gaseous AuBr⁻, doublet, anion of: gold monobromide by ωB97X-D3(BJ) -> d(Au–Br) 2.532 Å